We ran r²SCAN on a S-for-N substitution in beta-Si₃N₄ (on the N site with 3 Si neighbours at a mean 1.74 Å, net spin 1 μB at charge -2 and 0 μB at charge -3, in a metastable form at charge -3) (remark: it has rearranged away from the named sites; one charge is never the lowest (negative U); such energies were too low in their lab check) and found that its vertical photoionization energy for electron emission from charge state -3 is 2.07 eV, its vertical emission energy for radiative hole capture at charge state -3 is 2.92 eV and its Franck-Condon photoionization energy for hole release from charge -2 is 4.94 eV. We ran ωB97M-V/SMD//B3LYP-D4 on the first reaction intermediate formed when the HF₂⁻ ion cleaves the Si-Ge bond of SiH₂(OH)-Ge(SiH₃)₃ (a model cluster for SiGe) in aqueous solution (3 further explicit waters, etchant at 1 mol/L, associative path; at this point: adduct) and found that its Si-Ge WBO (bond to leaving group) is 0.88, its net atomic charge of the silicon centre from intrinsic atomic orbitals is 0.99 e, its leaving Ge atom charge (IAO) is -0.34 e and its WBI(Si–F, new bond) is 0.38. When the fragmentation of a C6 chain adsorbed on Co/Si-terminated CoSi(100) into surface-bound CCCC and C2 (chain-C6: a chain of bare carbon atoms) is calculated with harmonic transition-state theory on RPBE//rev-vdW-DF2 (remark: the barrier may be far too high, as the path may not begin at the reactant's lowest pose), the log10 of the forward rate constant in s⁻¹ at 200 °C is -2.9, the log10 of the forward rate constant in s⁻¹ at 300 °C is -0.3, the log10 of the forward rate constant in s⁻¹ at 400 °C is 1.6 and the 300 °C reverse rate constant per site at unit coverages, log10(k/s⁻¹) is 6.4. We ran r2SCAN ΔSCF on a pair made of an O vacancy defect and a Ga-for-Al substitution in alpha-Al₂O₃ (R-3c) (charge +2, atom: Ga with 5 O at 1.82 to 2.06 Å, part of the defect) (remark: such values missed their lab check, which had only other elements) and found that its Ga 2p core-level binding energy shift relative to substitutional Ga on the Al site in charge state 0 is 1.22 eV, its initial-state contribution to the Ga 2p core-level shift relative to substitutional Ga on the Al site in charge state 0 is 1.30 eV and its final-state contribution to the Ga 2p core-level shift relative to Ga on the Al site in charge state 0 is -0.08 eV. When O adsorbed on clean TiN(100), coverage 5.6 nm⁻² (0.71 nm² cell) is calculated with RPBE//r2SCAN+rVV10 (remark: a rebuilt layer, which a real surface needn't reach), the E_vac − E_F is 4.50 eV and the modification-induced work function change, ΔΦ is 1.86 eV. When the reaction SOF₄(g) + e⁻ → SOF₃(g) + F⁻(g) is calculated with PBE0-D3(BJ)//ωB97X-D3(BJ) (remark: not checked against measurements), the thermodynamic threshold energy at 0 K is 0.30 eV. We ran RPBE//rev-vdW-DF2 on the reaction H₂* + Cl* → HCl* + H* on Al/Rh-terminated RhAl(110) (remark: not checked against measurements) and found that its ΔE_rxn (species adsorbed separately) is 0.75 eV. We ran r2SCAN with HSE06 band edges on a Ge-for-In substitution in InN (with chemical potentials relative to the elements of -0.1 eV for Ge and 0 eV for In) (remark: an unsure finite-size correction; not checked against measurements) and found that its defect formation energy ΔH_D,q (q = +1, E_F = E_V) is -1.70 eV and its formation energy with the Fermi level at midgap is -1.36 eV. We ran r2SCAN+rVV10 on an unsupported (001) nanosheet comprising 8 cationic layers of orthorhombic Pca21-ZrO₂ (polar axis c, with 1 × (F⁻ added on the positive face and O replaced by F on the negative face) per 27 Å² cell) (remark: not checked against measurements; the k-mesh can miss a band edge) and found that its E_vac − E_CBM(bulk) at the positive polar face is 2.25 eV and its EA (bulk band edge, negative polar face) is 3.17 eV. We ran r2SCAN ΔSCF on an In atom (neighbours O at 2.09, 2.12, 2.13, 2.15, 2.24 and 2.32 Å; nearest metal Ga at 2.96 Å) in amorphous In-Ga-Zn oxide (In:Ga:Zn = 2:2:1) (defect-free, quenched sample 5) (remark: not checked against measurements; a learned potential made the glass) and found that its In 3d core-level binding energy shift relative to the In average in the defect-free film is -0.46 eV. We ran HSE on a Si dangling bond (backed by three Si, a model of the Pb1 centre) with added S near the interface of SiO₂/Si(001) (0.7 Å into the Si from interface 2) (remark: one site in one model; the site was built around H, so may be tight; a lower structure may be missing; the passivant also bonds to other atoms; not checked against measurements) and found that its E_bind of S (isolated-atom reference, positive = stable against loss of the atom), same charge +1 with and without the atom is 3.50 eV, its E_bind of S (isolated-atom reference, positive = stable against loss of the atom), same charge 0 with and without the atom is 3.24 eV, its binding energy E_b with respect to a free S atom (E_F at the Si VBM, E_b > 0 if bound) is 3.35 eV and its S binding energy with respect to the isolated atom, Fermi energy at the centre of the Si band gap (positive if binding is favourable) is 3.24 eV. When cleavage through a sheet of Co on Al sites in the (111) plane of Al (Fm-3m) (3.63 Co per nm² or 1 per 4 primitive cells of the plane, neutral cell, cut between atomic planes 2.30 Å apart) is calculated with r2SCAN+rVV10 on r2SCAN geometries (remark: the same calculation in r2SCAN missed its lab check), the change in relaxed ideal work of fracture per Co atom (energy at the new surface minus that in the bulk, negative if embrittling) is 0.29 eV and the relative change in relaxed W_sep vs. the pure crystal is 7.5 %. We ran transition-state theory on r2SCAN+rVV10 on tris(acetylacetonato)ruthenium adsorbed on a full inhibitor layer of bis(dimethylamino)dimethylsilane (bound by SiMe2(NMe2)2 + H* → SiC4H12N* + C2H7N; 2.1 per nm²), less one molecule per cell, on a-SiO₂ with a surface OH coverage of 4.1 per nm² (1.45 nm² cell, gas at 10 Pa) (remark: not checked against measurements; one patch of a glass that a learned potential made; the reference layer relaxed to a lower form; the slab has a lower form; with estimated vibrations) and found that its log₁₀ of the equilibrium fractional surface coverage of the undissociated molecule at 250 °C, reactions excluded is -4.6. We ran B2GP-PLYP-D3(BJ)//ωB97X-D3(BJ) on the gas-phase dissociative electron attachment e⁻ + SiMe3(nBu) → SiMe3 + nBu⁻ (remark: not checked against measurements) and found that its thermodynamic threshold energy at 0 K is 3.85 eV. We ran LAK on r2SCAN geometries on an O atom (bonded to 1 In, 1 Ga and 3 Zn; to 1 Ga and 3 Zn without the defect; 3.02 Å from the defect) at an O vacancy (charge 0; the missing O was bonded to 1 In, 2 Ga and 1 Zn; nearest metals In at 1.7 Å, Ga at 2.0 Å, Zn at 2.1 Å, Ga at 2.2 Å and In at 3.7 Å) in amorphous indium gallium zinc oxide with an atomic ratio of In:Ga:Zn = 3:1:2 (remark: such values missed their lab check; a learned potential made the glass; it may ionize in a larger cell) and found that its C_Q(¹⁷O) is 2.29 MHz. When a substrate-free Hf₀.₅Zr₀.₅O₂ film 6 cation layers thick, cut parallel to the (001) plane of the tetragonal P42/nmc crystal (indexed on a 3.6 × 3.6 × 5.2 Å cell, Hf and Zr in alternate planes, at +1.5% biaxial strain, bare, held to its symmetry) is calculated with r2SCAN+rVV10 (remark: not checked against measurements; keeps its phase only while its symmetry is held), the average bond length in cation layer 1 from the surface (averaged over both surfaces) is 2.061 Å, the average bond length in cation layer 2 from the surface (averaged over both surfaces) is 2.122 Å and the average bond length in cation layer 3 from the surface (averaged over both surfaces) is 2.143 Å.